DFT results

HISS predicts that TiNbBi (P4/nmm, #129) has an electronic density of states near the Fermi level (within about 0.2 eV) of 0.329 states/eV per atom.
SevenNet-0 (machine-learned potential) gives RbKMg2BiSb (Amm2, #38) an isotropic aggregate VS of 1.542 km s⁻¹ and a Debye characteristic temperature from elastic data of 155.3 K.